First-principles data

Task: estimate the r2SCAN result for rubidium difluoroiodate (No. 29).
Answer: G-modulus 8.8 GPa, elastic modulus (E) 23.2 GPa, Poisson's ratio ν 0.32, ρ 4.12 g cm⁻³, bulk modulus under hydrostatic loading 21.5 GPa and universal anisotropy index A^U 0.72

Q: What does r2SCAN+rVV10 give for Sn₆As₅ (No. 12)?
A: The position of the reflectivity dip is 740 nm and the reflectivity at the bottom of the spectral dip is 68 %.